[RPBE//rev-vdW-DF2] HCO(a) → CH(a) + O(a) on the Co(0001) facet (remark: not checked against measurements): reaction energy (each species adsorbed separately) = -0.67 eV
[PBE0-D3(BJ) on r²SCAN+rVV10 geometries] porous OSG (SiCOH) with CH3/Si = 2/3 (Si27C18O45H54 cell), reaction Si-O + HF → Si-F + H-O of one molecule with one Si-O bond, site selected as typical, Si–O distance 1.63 Å, first shell of 3 O and 1 C for the attacked Si and 2 Si for the leaving O, Si–O–Si = 133° (remark: the same calculation in r2SCAN+rVV10 missed its lab check on reaction energies; the glass is a bond-switching model): reaction energy (from the free gas and the empty glass, negative if favourable) = -0.20 eV
[rev-vdW-DF2//r²SCAN+rVV10] amorphous SiO2 with 4.1 OH per nm², reaction OH* + phenol → OPh* + H2O, 1.45 nm² cell (remark: not checked against measurements; one patch of a glass that a learned potential made; the slab has a lower form): reaction energy (from the separated reactants to the adsorbed products) = -0.60 eV, reaction energy (from the separated reactants to the separated products) = -0.07 eV, desorption energy of the gaseous product = 0.53 eV
[optB88-vdW//r²SCAN+rVV10] clean Mo(110), reaction nPrCOOH → C4H7O2* + H* (by C-H scission; nPrCOOH = butanoic acid), lateral cell area: 1.12 nm² (remark: not checked against measurements): reaction energy (from the separated reactants to the adsorbed products, with the surface annealed) = -1.88 eV
[rev-vdW-DF2] the reaction CH2OH* → CHOH* + H* on Al-terminated Al3Ti(110) (remark: not checked against measurements): reaction energy (each species adsorbed separately) = 0.70 eV
[ωB97M-V//r²SCAN+rVV10] otherwise clean GaN(10-10), reaction In(CH3)2* → InCH3* + CH3* (decomposition of an adsorbed fragment; the group's CH3 moves to a surface Ga atom that is three or more bonds from its site, and its In atom bonds to a surface N atom that is two bonds from its site) at two bonded surface atoms (Ga-H and N-In(CH3)2), 1.32 nm² cell (remark: not checked against measurements; the surface rearranged as it relaxed): reaction energy = -0.19 eV, reaction energy (to the product, at the best site found) = -0.64 eV
[optB88-vdW//rev-vdW-DF2] the reaction Rh(C2H4)2(Cp)* → Rh(C2H4)2* + (Cp)* on Rh(111) (remark: this method puts whole depositions too far uphill): reaction energy (each species adsorbed separately) = -1.87 eV
[RPBE//rev-vdW-DF2] scission of surface-bound Ir(CO)3 into surface-bound Ir(CO)2 and CO on Ir(111) (remark: this method puts whole depositions too far uphill): reaction energy (each species adsorbed separately) = -0.39 eV
[optB88-vdW//r²SCAN+rVV10] amorphous Ta2O5 surface with an OH density of 4.7 nm⁻², reaction O-H* + MoO2(acac)2 → O-MoO(OH)(acac)2* (MoO2(acac)2 = bis(acetylacetonato)dioxomolybdenum), lateral cell area: 1.27 nm² (remark: not checked against measurements; one patch of a glass that a learned potential made; the slab has a lower form): reaction energy (from the separated reactants to the adsorbed products) = -1.05 eV
[rev-vdW-DF2] bond-breaking step that turns adsorbed CH3C(N)NCH(CH2)CH2 into adsorbed CH3C(N)NCH(CH)CH2 plus hydrogen adatom on Al/Co-terminated CoAl(110) (remark: not checked against measurements): reaction energy (each species adsorbed separately) = -0.13 eV
[rev-vdW-DF2] reaction cyclo[CH(SiH3)CHCHCHCH]* → cyclo[CH(SiH2)CHCHCHCH]* + H* on Si-terminated C49-TiSi2(021) (axes a < c < b) (remark: not checked against measurements): reaction energy (each species adsorbed separately) = -0.05 eV
[r²SCAN+rVV10] clean Ru(0001), reaction [C6H17N2Si]* + Ru(chd)(CO)3 → [C6H17N2Si]Ru(chd)(CO)2* + CO (Ru(chd)(CO)3 = tricarbonyl(1,3-cyclohexadiene)ruthenium) at a full inhibitor layer of bis(dimethylamino)dimethylsilane (bound by SiMe2(NMe2)2 → SiC6H17N2* + ½ H2; 1.9 per nm²), lateral cell area: 1.57 nm² (remark: not checked against measurements): reaction energy (from the separated reactants to the separated products) = 1.05 eV
[rev-vdW-DF2 on r²SCAN+rVV10 geometries] organosilicate glass (SiCOH) with one methyl group to each Si (modelled as Si22C22O33H66), reaction Si-CH3 + H2O → Si-OH + CH4 of one molecule with one Si-CH3 bond, at one 1.85 Å bond picked for a low transition state, with the attacked Si bonded to 2 O and 2 C, and the leaving C to 3 H and 1 Si at angles of 111°, 111° and 113° to the bond (remark: the same calculation in r2SCAN+rVV10 missed its lab check on reaction energies; the glass is a bond-switching model): reaction energy (from the free gas and the empty glass, with the by-product removed to the gas, negative if favourable) = -1.08 eV
[HSE06-D3(BJ)//r²SCAN+rVV10] amorphous Si3N4 surface terminated with 4.3 NH2 and 4.3 NH per nm², etch step (*N)3Si(NH2) + HCl(g) → (*N)2SiCl(NH2) + *NH (HCl breaking the Si-N back bond), Si site with initial Si-N bond lengths of 1.72, 1.75, 1.77 and 1.77 Å, cleavage of the 1.77 Å bond, 1.16 nm² surface cell (remark: not checked against measurements; its edge-sharing tetrahedra may be unusually reactive; one patch of a glass that a learned potential made; one site of one small amorphous model; the surface is metastable, as it has a lower form): reaction energy (from the separated reactants to the product) = -0.44 eV
[optB88-vdW//r²SCAN+rVV10] Cu2O(100) with a bridging OH density of 5.6 nm⁻², as a model of the native oxide on Cu, reaction CoCp(CO)2 → C7H4CoO2* + H* (by C-H scission; CoCp(CO)2 = dicarbonyl(cyclopentadienyl)cobalt), lateral cell area: 1.43 nm² (remark: not checked against measurements): reaction energy (from the separated reactants to the adsorbed products, with the surface annealed) = -0.84 eV
[HSE06-D3(BJ)//r²SCAN+rVV10 with a ωB97M-V cluster correction] Si(111), with one H on each top Si atom, etch step (*Si)GeCl3 → *SiCl + GeCl2(g) (GeCl2 leaving), 1.15 nm² cell (remark: not checked against measurements): reaction energy (to the adsorbed products, before desorption) = 0.29 eV
[r²SCAN+rVV10//rev-vdW-DF2] reaction Rh(CH3CH(CH2)CH3)(PF3)2* → Rh(CH3C(CH2)CH3)(PF3)2* + H* on Al/Rh-terminated RhAl(110) (remark: this method puts whole depositions too far uphill; a bond is so stretched that an adsorbate may be little more than its pieces): reaction energy (each species adsorbed separately) = -0.43 eV
[RPBE//r²SCAN+rVV10] fluorinated monoclinic ZrO2(-111), with 18.0 F per nm², etch step *ZrF4 + HF(g) → *ZrF4-F + H (on 1 O) (HF splitting its H-F bond), at a site with one Zr that starts bonded to O at 1.97, O at 1.99, O at 2.24, F at 2.02, F at 2.07, F at 2.16 and F at 2.36 Å, 1.33 nm² cell (remark: not checked against measurements; the product is barely a minimum; the surface is metastable, as it has a lower form): reaction energy (from the separated reactants to the product) = 1.29 eV
[rev-vdW-DF2] scission of surface-bound CHNC into surface-bound CH and CN on Ni(111) (remark: not checked against measurements): reaction energy (each species adsorbed separately) = -0.69 eV
[r²SCAN+rVV10//rev-vdW-DF2] fragmentation of adsorbed CH2NCH into CH2N and CH adspecies on Si-terminated t-MoSi2(112) (remark: not checked against measurements; the surface itself rearranges): reaction energy (each species adsorbed separately) = -0.66 eV
[optB88-vdW//r²SCAN+rVV10] clean W(110), reaction HfCp(NMe2)3 → C11H22HfN3* + H* (by C-H scission; HfCp(NMe2)3 = (cyclopentadienyl)tris(dimethylamido)hafnium) at a full inhibitor layer of hexafluoroacetylacetone (enol) (bound by Hhfac → C5HO2F6* + ½ H2; 2.0 per nm²), lateral cell area: 1.48 nm² (remark: not checked against measurements; a product has no bond to the surface, and might desorb): reaction energy (from the separated reactants to the adsorbed products) = -1.66 eV
[rev-vdW-DF2] SiClF2* → SiF2* + Cl* on the Si-terminated CoSi2(111) surface (remark: not checked against measurements): reaction energy (each species adsorbed separately) = 0.24 eV
[r²SCAN+rVV10//rev-vdW-DF2] CH3OH* → CH3O* + H* on the Al-terminated RuAl(100) surface (remark: not checked against measurements): reaction energy (each species adsorbed separately) = -0.71 eV
[RPBE//rev-vdW-DF2] SiClN(CH3)2* → SiN(CH3)2* + Cl* on the Si-terminated tetragonal WSi2(112) surface (remark: not checked against measurements): reaction energy (each species adsorbed separately) = -0.26 eV
[RPBE//rev-vdW-DF2] bond scission in adsorbed CCHCHC to give 2 CHC* on the N/Ti-terminated surface of TiN(100) (remark: not checked against measurements): reaction energy (each species adsorbed separately) = 0.30 eV
[r²SCAN+rVV10] amorphous Al2O3 surface with an OH density of 7.2 nm⁻², reaction O-H* + Mo(PhEt)2 → O-Mo(PhEt)(PhEt·H)* (Mo(PhEt)2 = bis(ethylbenzene)molybdenum), lateral cell area: 2.22 nm² (remark: not checked against measurements; one patch of a glass that a learned potential made; other bonds change too; the slab has a lower form): reaction energy (from the separated reactants to the adsorbed products, with the surface annealed) = -1.07 eV
[rev-vdW-DF2//r²SCAN+rVV10] amorphous HfO2 with 6.7 OH per nm², reaction [C4H9O3P]H* + MoO2Cl2 → [C4H9O3P]MoO2Cl* + HCl at a full inhibitor layer of butylphosphonic acid (bound by BuPO3H2 + OH* → PC4H10O3* + H2O; 3.3 per nm²), 1.19 nm² cell (remark: not checked against measurements; one patch of a glass that a learned potential made): reaction energy (from the separated reactants to the adsorbed products) = -0.14 eV
[PBE0-D3(BJ) on r²SCAN+rVV10 geometries] amorphous SiO2 with one OH group to six Si (modelled as Si36O75H6), reaction Si-OH + H2O → Si-OH + H2O of one molecule with one Si-OH bond, at one 1.61 Å bond picked as typical, with the attacked Si bonded to 4 O, and the leaving O to 1 H and 1 Si at an angle of 127° to the bond (remark: the same calculation in r2SCAN+rVV10 missed its lab check on reaction energies; the glass is a bond-switching model; an exchange, so it measures only a rearrangement of the glass): reaction energy (from the free gas and the empty glass, with the by-product removed to the gas, negative if favourable) = -0.01 eV
[r²SCAN+rVV10] 4H-SiC (0001) surface with the remaining sites H-covered, reaction SiH3* → SiH2* + H* (decomposition of an adsorbed fragment; the group's H moves to a surface Si atom that is two bonds from its site) at two neighbouring top atoms (Si-SiH3 and bare Si), 0.98 nm² slab cell (remark: not checked against measurements): reaction energy = -0.10 eV
[rev-vdW-DF2] the reaction ScHCl2* + H* → ScCl2* + H2* on Al/Sc-terminated Al3Sc(111) (remark: this method puts whole depositions too far uphill): reaction energy (each species adsorbed separately) = 0.48 eV
[RPBE//rev-vdW-DF2] surface step RuO(OH)(ads) → RuO(ads) + OH(ads) on CsCl-structured RuSi(110) with mixed Ru/Si termination (remark: this method puts whole depositions too far uphill): reaction energy (each species adsorbed separately) = -0.04 eV
[r²SCAN+rVV10//rev-vdW-DF2] transfer of one Cl atom from adsorbed cyclo[C(CH2CH3)(SiCl)CHCHCHCH] to the surface, giving cyclo[C(CH2CH3)(Si)CHCHCHCH]*, on the silicon-terminated (111) facet of NiSi2 (remark: not checked against measurements): reaction energy (each species adsorbed separately) = -0.11 eV